compound; symmetry; case; functional; ²⁷Al quadrupolar coupling constant [MHz]; spin-up minus spin-down electron count in the atom's Voronoi cell [electrons]
wurtzite aluminium nitride; P6_3mc, No. 186; Ti-for-Al substitution (Ti_Al), charge 0, spin 1/2, about Cs symmetry, nucleus: Al with 4 N at 1.88 to 1.90 Å, 3.16 Å from the atom with the most spin, mean of 2 alike; DD-PBE0 on HSE06 geometries; 2.18; 0.006
theta-Al2O3; C2/m; Mg on Al's site next to N on O's site, charge +1, spin 1/2, on the O site with 3 Al at a mean 1.83 Å and the Al site with 6 O at a mean 1.93 Å, about C1 symmetry, nucleus: Al with 5 O at 1.87 to 1.93 Å and 1 N at 2.10 Å, 2.1 Å from the atom with the most spin; PBEsol on HSE06 geometries; 3.13; 0.000